First-principles data

compound & symmetry & functional & result \\
\hline
La5Si2Zn & I4/mcm & DFT (r2SCAN) & net magnetic moment 0.06 μB per atom \\
Cl8CoGa2 & C2/c & r2SCAN+U+rVV10 & energy above hull 0.0 meV/atom; density 2.94 g/cm³ \\
InNb3Ta2 & P4/mmm & DFT (r2SCAN) & permittivity at 633 nm (ε1) -2.7; permittivity at 633 nm (ε2) 25 \\
CrO6PaRa2 & Fm-3m & r2SCAN+U & mean Bader charge (Ra) 1.61 e; mean Bader charge (Cr) 1.88 e; mean Bader charge (Pa) 2.83 e; mean Bader charge (O) -1.32 e \\
AuCuSb4 & P21/c & DFT (r2SCAN) & absorption of a small sphere in water (400 to 700 nm) 9.6 μm²/μm³; absorption of a small sphere in water (700 to 1350 nm) 3.1 μm²/μm³ \\
GeSe3Y4 & Cmmm & hybrid DFT (HSE06) & calculated band gap 0.00 eV \\
Al2CuRh4Sc & P4/mmm & DFT (r2SCAN) & absorption of a small sphere in water (400 to 700 nm) 14 μm²/μm³; absorption of a small sphere in water (700 to 1350 nm) 5.5 μm²/μm³ \\
Co9La2Sc & R-3m & DFT (r2SCAN) & site moments (La) -0.30 μB; site moments (Sc) -0.44 μB \\
AgAlF6Tl2 & Fm-3m & DFT (r2SCAN) & energy above hull 0.0 meV/atom; cohesive energy 4.19 eV/atom; density 7.15 g/cm³; formation energy with spin-orbit coupling -2.560 eV/atom \\
Nb2AlB6 & P6/mmm & DFT (r2SCAN) & nearest neighbours (B–B) 1.74 Å; nearest neighbours (Al–B) 2.41 Å; nearest neighbours (Nb–B) 2.43 Å \\
Fr2Rh3Se4 & Fmmm & r2SCAN+rVV10 & electron density of states mass 6.2 m_e; effective density of conduction states at 300 K 3.9e+20 per cm³; distance to the next conduction band of its spin 0.13 eV; hole mass 4.1 m_e; hole density of states mass 4.1 m_e; effective density of valence states at 300 K 2e+20 per cm³ \\
CaO6Ra2Se & Fm-3m & DFT (r2SCAN) & mean Bader basin volume (Ra) 24.6 Å³; mean Bader basin volume (Ca) 11.3 Å³; mean Bader basin volume (Se) 6.5 Å³; mean Bader basin volume (O) 12.9 Å³ \\
La2MgAl3 & P63/mmc & DFT (r2SCAN) & mean Bader basin volume (La) 24.9 Å³; mean Bader basin volume (Mg) 8.0 Å³; mean Bader basin volume (Al) 27.9 Å³ \\
Ba2CaSn6 & P-3m1 & DFT (r2SCAN) & resistivity times mean free path along worst axis 64.0 ×10⁻¹⁶ Ω m² \\
FeGeHf & P-62m & DFT (r2SCAN) & mean Bader charge (Hf) 1.53 e; mean Bader charge (Fe) -0.19 e; mean Bader charge (Ge) -1.33 e \\
BaPtSi3 & I4mm & DFT (r2SCAN) & interband ε2 (0.5 eV) 57; interband ε2 (0.75 eV) 38; interband ε2 (1 eV) 33; interband ε2 (1.25 eV) 28; interband ε2 (1.5 eV) 19; interband ε2 (2 eV) 11 \\